First-principles data

CuN3 (space group #141) / r2SCAN with independent particles and HSE06's gap, where absorption reaches 1 per μm / threshold energy hν for an absorption coefficient of 1 per micron 2.41 eV
Cs2SeBr6 (space group Fm-3m) / r2SCAN+rVV10 / E_f -1.11 eV/atom
InSCl (space group #160) / r²SCAN / hole density-of-states effective mass 4.93 m_0 / vertical energy spacing from the valence band edge to the next band below 0.00 eV / closest approach in energy of the top valence band to the next lower band around the VBM 0.00 eV
HgF (space group #139) / r2SCAN with independent particles and HSE06's gap / polarization anisotropy of the absorption onset 0.71 eV
CsRbYF5 (space group #20), temperature: 200 / Boltzmann equation in PET-MAD, on a structure that the potential relaxed and DFT didn't / ratio of coherences' conductivity κC to total lattice thermal conductivity at 200 K (Boltzmann equation, machine-learned force field) 36 % / proportion of heat-carrying phonon scattering due to 4-phonon interactions at 200 K (Peierls-Boltzmann equation, machine-learning force field) 14 % / thermal-conductivity-weighted median phonon mean free path at 200 K from the BTE with a machine-learning interatomic potential 2.7 nm
K2OsO2Cl4 (space group I4/mmm), element: O, hole: whole / r2SCAN, with a whole hole / first inflection point of the O K-edge with a full core hole 529.2 eV / position of the first O K-edge XANES peak (full core hole) 529.6 eV / full-core-hole (FCH) O 1s photoabsorption cross section at the lowest-energy peak 2.668 Mb / O K-edge XANES main peak position with a full core hole 529.6 eV
L12 ZrIr3 / r²SCAN / plasma energy ħω_p (r2SCAN) 6.27 eV / r2SCAN resistivity of a square wire of width 8 nm at 300 K 20.3 uOhm cm / ρph(77 K) from Ziman's formula with r2SCAN 1.48 uOhm cm / phonon-limited (1/ρ)(dρ/dT) at T = 300 K from r2SCAN 0.36 % per K / electron transport lifetime τtr at 300 K (Drude model, r2SCAN) 13.3 fs / resistivity ratio of the least conductive to the most conductive direction at the r2SCAN level 1
Ni3Si7P10 (space group P1), no spin / r²SCAN / crystal density 3.29 g cm⁻³ / E_coh per atom 4.32 eV/atom / total density of states (TDOS) at EF 0.204 per eV per atom
Pd3CdPbS2 (space group #166) / r²SCAN / signed distance to the hull of all other phases (positive above) 42 meV per atom / total density of states (TDOS) at EF 0.24 per eV per atom
Lu2O(CO3)2 (space group #84) / r²SCAN / optical permittivity ε_opt 2.65 / lowest optical phonon frequency at Γ 28 cm^-1 / wavenumber of the highest vibrational mode at the Brillouin zone center with TO–LO splitting 1682 cm^-1
CaCN2 (space group #166) / r2SCAN+rVV10 / calculated Kane energy at the minimum direct band gap 0.00 eV
LiBO2 (space group #29) / r²SCAN / crystal density 2.89 g cm⁻³ / signed distance to the hull of all other phases (positive above) -25 meV per atom / E_coh per atom 5.92 eV/atom [lab value: LiBO2 (phase not stated): density = 2.18 g/cm³ (298 K, monoclinic)]